DFT results

Formula; Symmetry; Case; Method; Remark; Result
YNi2P2; I4/mmm, no. 139; at the r2SCAN equilibrium geometry; r2SCAN + SOC + Boltzmann transport with a constant relaxation time; the same calculation in r2SCAN missed its lab check on Hall coefficients for a constant mean free path; "normal Hall coefficient at 295 K (low field along a, negative for n-type conduction) 1.12 ×10⁻¹⁰ m³/C; ordinary Hall resistivity per unit field ρ_H/B at 295 K for weak B along c (negative for electron-like conduction) 1.77 ×10⁻¹⁰ m³/C; directional mean of the ordinary Hall coefficient for ω_cτ ≪ 1 at 295 K (R_H < 0 for electrons) 1.34 ×10⁻¹⁰ m³/C"
K3Au5Pb; Imma; r2SCAN structure, axes a < c < b; r2SCAN + Boltzmann transport with a constant relaxation time; "this method missed its lab check on Hall coefficients for a constant mean free path; a component's sign depends on the scattering that is assumed; so anisotropic that a polycrystal's value can lie far from the mean"; "normal Hall coefficient at 295 K (low field along a, negative for n-type conduction) -49.2 ×10⁻¹⁰ m³/C; ordinary Hall coefficient R_0 at 295 K in a weak field parallel to b (negative for electron-like carriers) 5.08 ×10⁻¹⁰ m³/C; ordinary Hall resistivity per unit field ρ_H/B at 295 K for weak B along c (negative for electron-like conduction) -16.9 ×10⁻¹⁰ m³/C; directional mean of the ordinary Hall coefficient for ω_cτ ≪ 1 at 295 K (R_H < 0 for electrons) -20.4 ×10⁻¹⁰ m³/C"
NbSn2; Fddd, no. 70; r2SCAN-relaxed structure, a < b < c; HSE06 + Boltzmann transport with a constant mean free path; "the same calculation in r2SCAN missed its lab check; a component's sign depends on the scattering that is assumed"; "normal Hall coefficient at 295 K (low field along a, negative for n-type conduction) -1.69 ×10⁻¹⁰ m³/C; ordinary Hall coefficient R_0 at 295 K in a weak field parallel to b (negative for electron-like carriers) 3.50 ×10⁻¹⁰ m³/C; ordinary Hall resistivity per unit field ρ_H/B at 295 K for weak B along c (negative for electron-like conduction) -1.69 ×10⁻¹⁰ m³/C; directional mean of the ordinary Hall coefficient for ω_cτ ≪ 1 at 295 K (R_H < 0 for electrons) 0.040 ×10⁻¹⁰ m³/C"
CaAg; Cmcm, no. 63; r2SCAN-optimized geometry with lattice parameters a < c < b; PBEsol + Boltzmann transport with a constant mean free path; "the same calculation in r2SCAN missed its lab check; a component's sign depends on the scattering that is assumed"; "normal Hall coefficient at 295 K (low field along a, negative for n-type conduction) 0.014 ×10⁻¹⁰ m³/C; ordinary Hall coefficient R_0 at 295 K in a weak field parallel to b (negative for electron-like carriers) 0.125 ×10⁻¹⁰ m³/C; ordinary Hall resistivity per unit field ρ_H/B at 295 K for weak B along c (negative for electron-like conduction) -1.88 ×10⁻¹⁰ m³/C; directional mean of the ordinary Hall coefficient for ω_cτ ≪ 1 at 295 K (R_H < 0 for electrons) -0.581 ×10⁻¹⁰ m³/C"
LaRhIn5; P4/mmm, no. 123; at the r2SCAN equilibrium geometry; HSE06 + Boltzmann transport with a constant mean free path; the same calculation in r2SCAN missed its lab check; "normal Hall coefficient at 295 K (low field along a, negative for n-type conduction) 4.01 ×10⁻¹⁰ m³/C; ordinary Hall resistivity per unit field ρ_H/B at 295 K for weak B along c (negative for electron-like conduction) -3.10 ×10⁻¹⁰ m³/C; directional mean of the ordinary Hall coefficient for ω_cτ ≪ 1 at 295 K (R_H < 0 for electrons) 1.64 ×10⁻¹⁰ m³/C"
L12 LuPt3; -; -; PBEsol + Boltzmann transport with electron-phonon scattering; the same calculation in r2SCAN missed its lab check on Hall coefficients for a constant mean free path; "ordinary R_H at 295 K (low-field limit, negative if electron-like) 2.78 ×10⁻¹⁰ m³/C; phonon-limited μ_H(295 K) 20 cm²/(V s)"
Ba3Al5; P6_3/mmc, no. 194; at the r2SCAN equilibrium geometry; LAK + Boltzmann transport with a constant relaxation time; "the same calculation in r2SCAN missed its lab check on Hall coefficients for a constant mean free path; the mean Hall coefficient's sign depends on the scattering that is assumed"; "normal Hall coefficient at 295 K (low field along a, negative for n-type conduction) 2.35 ×10⁻¹⁰ m³/C; ordinary Hall resistivity per unit field ρ_H/B at 295 K for weak B along c (negative for electron-like conduction) -11.2 ×10⁻¹⁰ m³/C; directional mean of the ordinary Hall coefficient for ω_cτ ≪ 1 at 295 K (R_H < 0 for electrons) -2.18 ×10⁻¹⁰ m³/C"
Hf2Ni; I4/mcm, no. 140; at the r2SCAN equilibrium geometry; LAK + Boltzmann transport with a constant relaxation time; "the same calculation in r2SCAN missed its lab check on Hall coefficients for a constant mean free path; a component's sign depends on the scattering that is assumed"; "normal Hall coefficient at 295 K (low field along a, negative for n-type conduction) 5.72 ×10⁻¹⁰ m³/C; ordinary Hall resistivity per unit field ρ_H/B at 295 K for weak B along c (negative for electron-like conduction) 4.48 ×10⁻¹⁰ m³/C; directional mean of the ordinary Hall coefficient for ω_cτ ≪ 1 at 295 K (R_H < 0 for electrons) 5.31 ×10⁻¹⁰ m³/C"
PtPb4; P4/nbm, no. 125; at the r2SCAN equilibrium geometry; PBEsol + Boltzmann transport with a constant relaxation time; "the same calculation in r2SCAN missed its lab check on Hall coefficients for a constant mean free path; the mean Hall coefficient's sign depends on the scattering that is assumed"; "normal Hall coefficient at 295 K (low field along a, negative for n-type conduction) 1.38 ×10⁻¹⁰ m³/C; ordinary Hall resistivity per unit field ρ_H/B at 295 K for weak B along c (negative for electron-like conduction) -2.83 ×10⁻¹⁰ m³/C; directional mean of the ordinary Hall coefficient for ω_cτ ≪ 1 at 295 K (R_H < 0 for electrons) -0.020 ×10⁻¹⁰ m³/C"
BaPt4Ge12; Im-3; r2SCAN structure; PBEsol + Boltzmann transport with a constant relaxation time; the same calculation in r2SCAN missed its lab check on Hall coefficients for a constant mean free path; ordinary R_H at 295 K (low-field limit, negative if electron-like) 2.84 ×10⁻¹⁰ m³/C
Zr5Ge3; P6_3/mcm, no. 193; at the r2SCAN equilibrium geometry; r2SCAN + Boltzmann transport with a constant mean free path; this method missed its lab check; "normal Hall coefficient at 295 K (low field along a, negative for n-type conduction) -1.93 ×10⁻¹⁰ m³/C; ordinary Hall resistivity per unit field ρ_H/B at 295 K for weak B along c (negative for electron-like conduction) 9.76 ×10⁻¹⁰ m³/C; directional mean of the ordinary Hall coefficient for ω_cτ ≪ 1 at 295 K (R_H < 0 for electrons) 1.97 ×10⁻¹⁰ m³/C"
L12 YPd3; -; at the r2SCAN equilibrium geometry; LAK + Boltzmann transport with a constant mean free path; the same calculation in r2SCAN missed its lab check; ordinary R_H at 295 K (low-field limit, negative if electron-like) 1.33 ×10⁻¹⁰ m³/C
SrPt2Cd4; P4_2/mnm, no. 136; at the r2SCAN equilibrium geometry; r2SCAN + Boltzmann transport with a constant relaxation time; "this method missed its lab check on Hall coefficients for a constant mean free path; a component's sign depends on the scattering that is assumed"; "normal Hall coefficient at 295 K (low field along a, negative for n-type conduction) 1.00 ×10⁻¹⁰ m³/C; ordinary Hall resistivity per unit field ρ_H/B at 295 K for weak B along c (negative for electron-like conduction) 1.98 ×10⁻¹⁰ m³/C; directional mean of the ordinary Hall coefficient for ω_cτ ≪ 1 at 295 K (R_H < 0 for electrons) 1.33 ×10⁻¹⁰ m³/C"
IrIn3; Pnma, no. 62; r²SCAN geometry, c < a < b setting; PBEsol + Boltzmann transport with a constant relaxation time; the same calculation in r2SCAN missed its lab check on Hall coefficients for a constant mean free path; "normal Hall coefficient at 295 K (low field along a, negative for n-type conduction) 2.48 ×10⁻¹⁰ m³/C; ordinary Hall coefficient R_0 at 295 K in a weak field parallel to b (negative for electron-like carriers) 2.73 ×10⁻¹⁰ m³/C; ordinary Hall resistivity per unit field ρ_H/B at 295 K for weak B along c (negative for electron-like conduction) 4.84 ×10⁻¹⁰ m³/C; directional mean of the ordinary Hall coefficient for ω_cτ ≪ 1 at 295 K (R_H < 0 for electrons) 3.35 ×10⁻¹⁰ m³/C"
LaOs2Si2; I4/mmm, no. 139; at the r2SCAN equilibrium geometry; PBEsol + Boltzmann transport with a constant relaxation time; "the same calculation in r2SCAN missed its lab check on Hall coefficients for a constant mean free path; so anisotropic that a polycrystal's value can lie far from the mean"; "normal Hall coefficient at 295 K (low field along a, negative for n-type conduction) 3.79 ×10⁻¹⁰ m³/C; ordinary Hall resistivity per unit field ρ_H/B at 295 K for weak B along c (negative for electron-like conduction) 5.09 ×10⁻¹⁰ m³/C; directional mean of the ordinary Hall coefficient for ω_cτ ≪ 1 at 295 K (R_H < 0 for electrons) 4.22 ×10⁻¹⁰ m³/C"
hexagonal Laves phase TaCr2; -; at the r2SCAN equilibrium geometry; HSE06 + Boltzmann transport with a constant relaxation time; "the same calculation in r2SCAN missed its lab check on Hall coefficients for a constant mean free path; the mean Hall coefficient's sign depends on the scattering that is assumed"; "normal Hall coefficient at 295 K (low field along a, negative for n-type conduction) 0.287 ×10⁻¹⁰ m³/C; ordinary Hall resistivity per unit field ρ_H/B at 295 K for weak B along c (negative for electron-like conduction) 4.32 ×10⁻¹⁰ m³/C; directional mean of the ordinary Hall coefficient for ω_cτ ≪ 1 at 295 K (R_H < 0 for electrons) 1.63 ×10⁻¹⁰ m³/C"
Ca2Pt2Cd; Immm, no. 71; r2SCAN-relaxed structure, a < b < c; r2SCAN + Boltzmann transport with a constant mean free path; this method missed its lab check; "normal Hall coefficient at 295 K (low field along a, negative for n-type conduction) -0.872 ×10⁻¹⁰ m³/C; ordinary Hall coefficient R_0 at 295 K in a weak field parallel to b (negative for electron-like carriers) -2.14 ×10⁻¹⁰ m³/C; ordinary Hall resistivity per unit field ρ_H/B at 295 K for weak B along c (negative for electron-like conduction) -1.31 ×10⁻¹⁰ m³/C; directional mean of the ordinary Hall coefficient for ω_cτ ≪ 1 at 295 K (R_H < 0 for electrons) -1.44 ×10⁻¹⁰ m³/C"
YZn3; Pnma, no. 62; r2SCAN-optimized geometry with lattice parameters b < a < c; PBEsol + Boltzmann transport with a constant relaxation time; the same calculation in r2SCAN missed its lab check on Hall coefficients for a constant mean free path; "normal Hall coefficient at 295 K (low field along a, negative for n-type conduction) 5.18 ×10⁻¹⁰ m³/C; ordinary Hall coefficient R_0 at 295 K in a weak field parallel to b (negative for electron-like carriers) 1.48 ×10⁻¹⁰ m³/C; ordinary Hall resistivity per unit field ρ_H/B at 295 K for weak B along c (negative for electron-like conduction) 4.75 ×10⁻¹⁰ m³/C; directional mean of the ordinary Hall coefficient for ω_cτ ≪ 1 at 295 K (R_H < 0 for electrons) 3.80 ×10⁻¹⁰ m³/C"
CaMgPb; Pnma, no. 62; r2SCAN-optimized geometry with lattice parameters b < a < c; r2SCAN + SOC + Boltzmann transport with a constant relaxation time; "the same calculation in r2SCAN missed its lab check on Hall coefficients for a constant mean free path; its Fermi surface is small, so slight doping could change this greatly"; "normal Hall coefficient at 295 K (low field along a, negative for n-type conduction) 21.7 ×10⁻¹⁰ m³/C; ordinary Hall coefficient R_0 at 295 K in a weak field parallel to b (negative for electron-like carriers) 63.2 ×10⁻¹⁰ m³/C; ordinary Hall resistivity per unit field ρ_H/B at 295 K for weak B along c (negative for electron-like conduction) 61.2 ×10⁻¹⁰ m³/C; directional mean of the ordinary Hall coefficient for ω_cτ ≪ 1 at 295 K (R_H < 0 for electrons) 48.7 ×10⁻¹⁰ m³/C"
AuBe5; F-43m, no. 216; at the r2SCAN equilibrium geometry; r2SCAN + SOC + Boltzmann transport with a constant mean free path; the same calculation in r2SCAN missed its lab check; ordinary R_H at 295 K (low-field limit, negative if electron-like) -1.31 ×10⁻¹⁰ m³/C
tetragonal WSi2; -; at the r2SCAN equilibrium geometry; HSE06 + Boltzmann transport with a constant mean free path; the same calculation in r2SCAN missed its lab check; "normal Hall coefficient at 295 K (low field along a, negative for n-type conduction) -12.9 ×10⁻¹⁰ m³/C; ordinary Hall resistivity per unit field ρ_H/B at 295 K for weak B along c (negative for electron-like conduction) 35.5 ×10⁻¹⁰ m³/C; directional mean of the ordinary Hall coefficient for ω_cτ ≪ 1 at 295 K (R_H < 0 for electrons) 3.22 ×10⁻¹⁰ m³/C"
YPt2Si2; I4/mmm; r2SCAN structure; LAK + Boltzmann transport with a constant mean free path; the same calculation in r2SCAN missed its lab check; "normal Hall coefficient at 295 K (low field along a, negative for n-type conduction) 1.67 ×10⁻¹⁰ m³/C; ordinary Hall resistivity per unit field ρ_H/B at 295 K for weak B along c (negative for electron-like conduction) -0.112 ×10⁻¹⁰ m³/C; directional mean of the ordinary Hall coefficient for ω_cτ ≪ 1 at 295 K (R_H < 0 for electrons) 1.08 ×10⁻¹⁰ m³/C"
CoIn3; P4_2/mnm, no. 136; at the r2SCAN equilibrium geometry; HSE06 + Boltzmann transport with a constant relaxation time; "the same calculation in r2SCAN missed its lab check on Hall coefficients for a constant mean free path; the mean Hall coefficient's sign depends on the scattering that is assumed"; "normal Hall coefficient at 295 K (low field along a, negative for n-type conduction) 2.96 ×10⁻¹⁰ m³/C; ordinary Hall resistivity per unit field ρ_H/B at 295 K for weak B along c (negative for electron-like conduction) -10.4 ×10⁻¹⁰ m³/C; directional mean of the ordinary Hall coefficient for ω_cτ ≪ 1 at 295 K (R_H < 0 for electrons) -1.49 ×10⁻¹⁰ m³/C"
Li13Sn5; P-3m1, no. 164; at the r2SCAN equilibrium geometry; LAK + Boltzmann transport with a constant mean free path; "the same calculation in r2SCAN missed its lab check; so anisotropic that a polycrystal's value can lie far from the mean"; "normal Hall coefficient at 295 K (low field along a, negative for n-type conduction) 4.87 ×10⁻¹⁰ m³/C; ordinary Hall resistivity per unit field ρ_H/B at 295 K for weak B along c (negative for electron-like conduction) 2.50 ×10⁻¹⁰ m³/C; directional mean of the ordinary Hall coefficient for ω_cτ ≪ 1 at 295 K (R_H < 0 for electrons) 4.08 ×10⁻¹⁰ m³/C"
half-Heusler MgCuSb; -; at the r2SCAN equilibrium geometry; PBEsol + Boltzmann transport with a constant relaxation time; the same calculation in r2SCAN missed its lab check on Hall coefficients for a constant mean free path; ordinary R_H at 295 K (low-field limit, negative if electron-like) 5.18 ×10⁻¹⁰ m³/C
B2 ScZn; Pm-3m; r2SCAN structure; LAK + Boltzmann transport with a constant mean free path; "the same calculation in r2SCAN missed its lab check; the mean Hall coefficient's sign depends on the scattering that is assumed"; ordinary R_H at 295 K (low-field limit, negative if electron-like) 1.25 ×10⁻¹⁰ m³/C
ZrBi; Cmcm, no. 63; r2SCAN-relaxed structure, a < b < c; r2SCAN + SOC + Boltzmann transport with a constant relaxation time; the same calculation in r2SCAN missed its lab check on Hall coefficients for a constant mean free path; "normal Hall coefficient at 295 K (low field along a, negative for n-type conduction) 7.64 ×10⁻¹⁰ m³/C; ordinary Hall coefficient R_0 at 295 K in a weak field parallel to b (negative for electron-like carriers) 10.2 ×10⁻¹⁰ m³/C; ordinary Hall resistivity per unit field ρ_H/B at 295 K for weak B along c (negative for electron-like conduction) -0.657 ×10⁻¹⁰ m³/C; directional mean of the ordinary Hall coefficient for ω_cτ ≪ 1 at 295 K (R_H < 0 for electrons) 5.74 ×10⁻¹⁰ m³/C"
LuNiBC; P4/nmm, no. 129; at the r2SCAN equilibrium geometry; LAK + Boltzmann transport with a constant relaxation time; "the same calculation in r2SCAN missed its lab check on Hall coefficients for a constant mean free path; a component's sign depends on the scattering that is assumed"; "normal Hall coefficient at 295 K (low field along a, negative for n-type conduction) -7.14 ×10⁻¹⁰ m³/C; ordinary Hall resistivity per unit field ρ_H/B at 295 K for weak B along c (negative for electron-like conduction) -1.02 ×10⁻¹⁰ m³/C; directional mean of the ordinary Hall coefficient for ω_cτ ≪ 1 at 295 K (R_H < 0 for electrons) -5.10 ×10⁻¹⁰ m³/C"
Zr3AlN; Cmcm, no. 63; r2SCAN-optimized geometry with lattice parameters a < c < b; r2SCAN + SOC + Boltzmann transport with a constant relaxation time; "the same calculation in r2SCAN missed its lab check on Hall coefficients for a constant mean free path; so anisotropic that a polycrystal's value can lie far from the mean"; "normal Hall coefficient at 295 K (low field along a, negative for n-type conduction) 10.6 ×10⁻¹⁰ m³/C; ordinary Hall coefficient R_0 at 295 K in a weak field parallel to b (negative for electron-like carriers) 0.786 ×10⁻¹⁰ m³/C; ordinary Hall resistivity per unit field ρ_H/B at 295 K for weak B along c (negative for electron-like conduction) -2.94 ×10⁻¹⁰ m³/C; directional mean of the ordinary Hall coefficient for ω_cτ ≪ 1 at 295 K (R_H < 0 for electrons) 2.81 ×10⁻¹⁰ m³/C"
Lu3Ni8Al; P6_3/mmc, no. 194; at the r2SCAN equilibrium geometry; r2SCAN + SOC + Boltzmann transport with a constant relaxation time; the same calculation in r2SCAN missed its lab check on Hall coefficients for a constant mean free path; "normal Hall coefficient at 295 K (low field along a, negative for n-type conduction) -3.87 ×10⁻¹⁰ m³/C; ordinary Hall resistivity per unit field ρ_H/B at 295 K for weak B along c (negative for electron-like conduction) 12.1 ×10⁻¹⁰ m³/C; directional mean of the ordinary Hall coefficient for ω_cτ ≪ 1 at 295 K (R_H < 0 for electrons) 1.44 ×10⁻¹⁰ m³/C"
CaRh6As4; P-6m2, no. 187; at the r2SCAN equilibrium geometry; LAK + Boltzmann transport with a constant mean free path; the same calculation in r2SCAN missed its lab check; "normal Hall coefficient at 295 K (low field along a, negative for n-type conduction) -1.02 ×10⁻¹⁰ m³/C; ordinary Hall resistivity per unit field ρ_H/B at 295 K for weak B along c (negative for electron-like conduction) 1.94 ×10⁻¹⁰ m³/C; directional mean of the ordinary Hall coefficient for ω_cτ ≪ 1 at 295 K (R_H < 0 for electrons) -0.035 ×10⁻¹⁰ m³/C"
CaRhIn4; Pmma, no. 51; crystal structure from r²SCAN, cell edges b, c, a in order of increasing length; r2SCAN + SOC + Boltzmann transport with a constant mean free path; the same calculation in r2SCAN missed its lab check; "normal Hall coefficient at 295 K (low field along a, negative for n-type conduction) 7.15 ×10⁻¹⁰ m³/C; ordinary Hall coefficient R_0 at 295 K in a weak field parallel to b (negative for electron-like carriers) 3.71 ×10⁻¹⁰ m³/C; ordinary Hall resistivity per unit field ρ_H/B at 295 K for weak B along c (negative for electron-like conduction) 10.1 ×10⁻¹⁰ m³/C; directional mean of the ordinary Hall coefficient for ω_cτ ≪ 1 at 295 K (R_H < 0 for electrons) 6.99 ×10⁻¹⁰ m³/C"